Computed values

formula; space group; functional; result
MgY2S3; P-3m1; LDA; ΔHf -2.0 eV/atom
indium disilicate (In2Si2O7); P2_1/c; r2SCAN+D3(BJ); ΔHf -2.5 eV/atom
ordered Cs2Te0.5Se0.5; P4/mmm; PBEsol+D3(BJ)-ATM; "arithmetic mean of the Voigt and Reuss shear moduli 4.58 GPa; Young's modulus E in the Hill approximation 12.41 GPa; elastic tensor component C11 19.96 GPa; elastic tensor component C12 11.61 GPa; elastic tensor component C13 10.75 GPa"
Ba3In2O6; I4/mmm; HSE; calculated direct gap Eg,dir 2.839 eV